First-principles data

Calculations on a sheet of VZr3S8 in R-3m (number of layers: 2) with r²SCAN+rVV10 yield a cleavage energy of 0.29 J/m2.

Calculations on the point defect Te_Se^0 (site 5 of 5) in Cd8S2Se5Te in Cm (32-atom cell, chemical potentials of the pure elements) with DFT (LDA) (remark: doubtful: it includes the strain energy of another functional's geometry) yield a formation energy of 0.39 eV.

Calculations on ZnNiIrTa in I-4m2 with PET-OMat-S (machine-learned potential) yield a bulk modulus of 220 GPa.

Calculations on Pt2Rh(001) in I41/amd (17.4-Å-thick slab) with DFT (LDA) (remark: doubtful: it includes the strain energy of another functional's geometry) yield a surface energy of 2.81 J/m2.

With DFT-r2SCAN, we obtain for LaCoBC in Cc (remark: doubtful: the average over energy may be far from the value at the Fermi level itself, and can even change the other way) a density of states within about 0.4 eV of the Fermi level of 0.587 states/eV per atom.

Calculations on Li substituting for Co in L12 TaCo3 in Pm-3m (1 in 24) with DFT-r2SCAN yield a substitution energy of 1.22 eV.

Calculations on Cd substituting for Al (11-fold site) in Ni6ZnAl8 in R-3 (1 in 16) with DFT-r2SCAN yield a density of states within about 0.4 eV of the Fermi level of 0.331 states/eV per atom.

With BEEF-vdW, we obtain for Al8GaScN10 in Cm a formation energy of -1.29 eV/atom.

Calculations on the (100) surface of NiZrGeAs in P4/nmm (3.7 Å film) with DFT-r2SCAN (remark: doubtful) yield a density of states within about 0.2 eV of the Fermi level of 0.483 states/eV per atom.

Calculations on SnIn3 in P4/mmm with OFR2 (remark: doubtful) yield a density of states within about 0.4 eV of the Fermi level of 0.478 states/eV per atom.

Calculations on N substituting for O (next to 3 Sn) in Mn2Sn3O8 in C2/m (1 in 16) with N12 (remark: doubtful: it includes the strain energy of another functional's geometry) yield a substitution energy of 3.57 eV.

Calculations on the point defect V_P^0 in Ni4Ta5P4 in P-1 (supercell of 26 atoms) with DFT-r2SCAN yield a density of states within about 0.4 eV of the Fermi level of 0.493 states/eV per atom.

With DFT-PBEsol, we obtain for In5PtY3 in P-62m a formation energy of -0.71 eV/atom.

Calculations on Al2NiCo5Nb4 in Amm2 with MACE-MPA-0 (machine-learned potential) yield an elastic Debye temperature of 421.1 K.

With rVV10, we obtain for P substituting for S (2-fold site) in PtGeS2Se in C2/m (8.33% P) a net spin moment of the cell of 1 μB and a largest spin moment on one atom of 0.410 μB.

With DFT-r2SCAN, we obtain for the point defect V_Ag^0 (14-fold site) in Ag6BaP2 in P4/mmm (supercell of 36 atoms) a mean outward shift of the defect site's first shell of neighbours of -0.028 Å and a largest shift of a host atom of 0.104 Å.